Computed values

- InAl4N5 (space group I-4), (312) surface: DFT (r2SCAN) surface energy per unit area 2.27 J/m²
- Sc2S5 (space group P-1): r2SCAN+rVV10 E_form -1.54 eV atom⁻¹
- Y2Ni2O5 (space group P-1): r2SCAN+U E_form -2.64 eV atom⁻¹
- ScMoO4F (space group Pnma): hybrid DFT (HSE06) calculated electronic band gap 5.31 eV
- TiV2Si (space group P42/mmc): DFT (PBEsol) cell volume per atom 13.3 Å^3/atom
- Al3O4(OH) (space group Cc): hybrid DFT (HSE06) calculated smallest valence-to-conduction band separation at the same k-point 6.03 eV
- LiMn4Ru2Pt4Cu (space group P4/mmm): DFT (r2SCAN) net magnetic moment μ 0.00 μB per atom
- V6IrSi (space group Pm-3): revTPSS D_calc 8.39 g/cm³, D(E_F) 1.09 per eV per atom
- Sc4CS3 (space group I4/mmm): DFT (r2SCAN) cell volume per atom 16.6 Å^3/atom
- Cu3As2 (space group P-421m): r2SCAN+rVV10 E_form 0.03 eV atom⁻¹
- Nb2Mn3Be (0001) (space group P63/mmc): DFT (r2SCAN) WF 3.76 eV
- A15 V3Pt (space group Pm-3n): DFT (r2SCAN) E_form -0.49 eV atom⁻¹
- Lu2MoO6 (space group C2/c): DFT (r2SCAN) E_form -3.16 eV atom⁻¹
- Mo3In (space group Pm-3n): DFT (r2SCAN) cell volume per atom 16.5 Å^3/atom
- LiCo4CuSi2 (space group P4/mmm): DFT (r2SCAN) cell volume per atom 10.2 Å^3/atom
- CuTaWO7 (space group P-1): r2SCAN+rVV10 D_calc 7.78 g/cm³, decomposition energy ΔE_d (compound minus competing phases) 61 meV/atom, atomization energy per atom 6.22 eV atom⁻¹